Computed values

Formula  Space group  System  Method  Calculated band gap [eV]  experiment
cubic CsO4Cl  #216  +0.8% isotropic strain within the (001) plane  PBE  5.31  -
benitoite-type BaTiSi3O9  -  +1% isotropic strain within the (10-10) plane  r2SCANh  4.60  -
TiGe  #216  -  HSE06  0.65  -
MgSn3O4  #99  -  PBEsol+SOC  1.10  -
MgZn2Se3  P3m1  -  revPBE  1.51  -
C7Si  #156  -  PBE0@PBE  2.92  -
rock-salt HgTe  #225  -  WC  0.00  HgTe (zincblende, F-43m): band gap 0.0 eV (298 K, zero-gap, direct)
HgMgSeTe  #160  shear strain of +4.5% between the [11-20] and [0001] directions  PBE0@PBE  1.64  -
YScTa2O8  #3  +2% strain along [010], no Poisson relaxation  r2SCAN  4.65  -
In5Al2P4As3  #160  -  r2SCAN  0.72  -
SiO2  P41212  at 6 GPa  r2SCAN+D3(BJ)  6.65  SiO2 (phase not stated) at ambient pressure: band gap 9.0 eV (indirect)
Sb4SeTe5  P1  +2% biaxial strain in the (100) plane  HSE06@PBE  0.44  -